Simulation summary

ordered Ta0.5Nb0.5W (space group Pm); DFT-PBE; atomic volume: 17 Å³ per atom
CaGeSi (space group R3m); PET-OMAD-S (machine-learned potential); atomic volume: 23 Å³ per atom